wurtzite AlN, pair made of a nitrogen self-interstitial and a zirconium dopant on an aluminum site, charge -1, spin 1/2, about C1 symmetry, nucleus: Al with 5 N at 1.93 to 2.01 Å, 3.76 Å from the atom with the most spin by HSE06 (remark: this charge is never the stable one; the isotropic part lacks core polarization) => ²⁷Al principal hyperfine constant Aii (smallest in magnitude) 3.17 MHz, intermediate-magnitude principal value of the ²⁷Al hyperfine tensor 3.52 MHz, largest-magnitude principal component of A(²⁷Al) 17.4 MHz
α-Al₂O₃ (R-3c, rhombohedral), pair made of a germanium dopant on an aluminum site and a carbon dopant on an oxygen site, charge 0, spin 1/2, about C1 symmetry, nucleus: Al with 5 O at 1.88 to 2.03 Å and 1 C at 1.91 Å, 1.91 Å from the atom with the most spin by HSE06 (remark: the isotropic part lacks core polarization) => ²⁷Al principal hyperfine constant Aii (smallest in magnitude) -19.3 MHz, intermediate-magnitude principal value of the ²⁷Al hyperfine tensor -25.8 MHz, largest-magnitude principal component of A(²⁷Al) -26.2 MHz